Computed values

amorphous Ga-Zn mixed oxide with a molar Ga-to-Zn ratio of 2:1, Zn atom (bonded to 3 O; 3.98 Å from the defect) at an O vacancy holding one H (charge +1; as H on metal; the missing O was bonded to 2 Ga and 1 Zn; nearest metals Ga at 1.9 Å, Zn at 2.0 Å, Ga at 2.5 Å, Ga at 2.5 Å and Zn at 3.5 Å) / LAK on r2SCAN geometries (remark: such values missed their lab check; a learned potential made the glass; includes a lasting rearrangement of the glass) / ⁶⁷Zn quadrupolar coupling constant C_Q 53.2 MHz
cluster of 5 silver atoms on hydroxylated monoclinic HfO2(-111) with terminal and bridging OH densities of 2.3 and 2.3 per nm², adsorbed without reacting with the surface / rev-vdW-DF2 (remark: the same calculation in r2SCAN+rVV10 missed its lab check) / energy of the heaped or upright form relative to the flat-lying form 0.19 eV
silanol-terminated SiO2 (α-cristobalite, (101) face) with 4.9 single ≡Si–OH sites per nm², C atom (in C6H15HfO3; bonded to 2 H, O and C; one of 3 alike) of the adsorbed product of the step O-H* + Hf(OEt)4 → O-Hf(OEt)3* + EtOH, adsorbate coverage of 0.61 per nm² / PBEsol ΔSCF on r2SCAN+rVV10 geometries (remark: not checked against measurements; the product may have lower forms) / core-level C 1s binding-energy shift (relative to C bonded to 2 H, O and C in gaseous Hf(OEt)4) -0.13 eV
Al2O3-on-In0.5Ga0.5As heterostructure with (110) substrate orientation, As atom (bonded to 1 Si at 2.42 Å, 1 Ga at 2.48 Å and 1 In at 2.67 Å; bonded to the added Si; 0.5 Å into the In0.5Ga0.5As from the interface) at a Ga dangling bond (backed by three As) with Si in place of the Ga (charge +1; spin moment 1 μB; 1.0 Å into the In0.5Ga0.5As from the interface) in a stack / r2SCAN ΔSCF on HSE06 geometries (remark: atoms' shifts narrowly missed their lab check; one small model of the interface; the alloy is an ordered stand-in; the mean of any spin-split line) / E_B(As 3d, with defect) − E_B(As 3d, same atom without defect) 0.60 eV